DFT results

When a shorted capacitor of polar (Pca21) Hf0.5Zr0.5O2 (001) between W(110) electrodes (8 cation planes thick, ordered alloy, bcc W strained to fit the film, abrupt single-domain model, polarization counted from cubic fluorite, with 1/2 O removed and 1/2 N added for each outermost cation at its top interface, at the top electrode) is calculated with LDA on r2SCAN+rVV10 geometries (remark: the same calculation in r2SCAN+rVV10 missed its lab check; includes any change in the interface's bonding), the change in the electron barrier on polarization switching (pointing away from the electrode minus toward it) is 0.41 eV.